| compound | space group | case | functional | remark | result |
|---|---|---|---|---|---|
| monoclinic HfO2 | P2_1/c | interstitial Co atom, charge +1, spin 1, about Ci symmetry, nucleus: O with 1 Co at 2.00 Å and 3 Hf at 2.09 to 2.17 Å, 2.0 Å from the atom with the most spin, mean of 2 alike | HSE06 hybrid DFT | - | ¹⁷O A-tensor eigenvalue of smallest magnitude -9.43 MHz; intermediate-magnitude principal value of the ¹⁷O hyperfine tensor -10.7 MHz; largest-magnitude principal value of the ¹⁷O hyperfine tensor -19.2 MHz; core contribution to the ¹⁷O Fermi contact term 1.99 MHz |
| COOH adsorbed on the Ru(0001) surface at an ethylbenzene precoverage of 1.3 nm⁻² | - | 1.59 nm² cell, PhEt: ethylbenzene | optB88-vdW//rev-vdW-DF2 | the same calculation in rev-vdW-DF2 missed its lab check on clean surfaces; the clean surface's cell may differ in width | adsorption energy penalty vs. the clean surface (positive = weaker binding) -0.29 eV |
| one nitrogen atom incorporated on the silicon sublattice in the outermost plane of the silicon-terminated (10-12) face of NbSi2 | - | optimized geometry has N off its nominal site | RPBE on rescaled rev-vdW-DF2 geometries | the same calculation in rev-vdW-DF2 missed its lab check on pure metals | energy change on replacing one silicon atom with nitrogen drawn from gaseous NH3 less 3/2 H2, the removed atom going to solid silicon 1.33 eV; segregation energy relative to the equivalent site 4.1 Å below the surface (negative if this site is favored) -2.13 eV |
| loss of GeH3 from Ge(GeH3)Cl3 to give GeCl3 in the gas phase | - | - | B2GP-PLYP-D3(BJ)//ωB97X-D3(BJ) | not checked against measurements | bond cleavage energy at 0 K 2.96 eV |
| reaction NiCp2* → Ni(cyclo[CCHCHCHCH])(Cp)* + H* on Ni(111) | - | - | harmonic transition-state theory on RPBE//rev-vdW-DF2 | - | log10 of the forward rate coefficient in s⁻¹ at 200 °C 3.4; log10 of the forward rate coefficient in s⁻¹ at 300 °C 5.0; log10 of the forward rate coefficient in s⁻¹ at 400 °C 6.2; base-10 logarithm of the per-site reverse rate constant in s⁻¹ at 300 °C and unit coverages -5.0; reactive sticking coefficient at 300 °C (log10) -12.7 |
| an adlayer of atomic C on Si-terminated C49-TiSi2(021) (axes a < c < b) | - | 1.36 nm² cell | r²SCAN+rVV10//rev-vdW-DF2 | not checked against measurements; lies above a mixture of thinner and denser layers in rev-vdW-DF2 | average formation energy per adsorbate at a coverage of 4.4 nm⁻², relative to gas-phase CH4 and H2 1.64 eV |
| gaseous SiCl(NMe2) | - | name: chloro(dimethylamido)silicon | CCSD(T)//ωB97X-D3(BJ) | not checked against measurements | ionization energy without geometry relaxation 9.11 eV; adiabatic ionization energy 8.60 eV; electron affinity (adiabatic) 0.19 eV; E(neutral) − E(anion) at the anion's equilibrium geometry 1.13 eV |
| the transition state for diffusion of H into the Co/Si-terminated CoSi(100) surface | - | 1.3 H atoms/nm², between its most stable site up to 2.15 Å deep and that 2.15 to 4.3 Å deep | rev-vdW-DF2 | - | lower transverse-mode frequency of hydrogen in the rigid-lattice approximation 1333 cm^-1; H vib. freq. (fixed host, higher of 2 modes ⊥ to path) 2035 cm^-1 |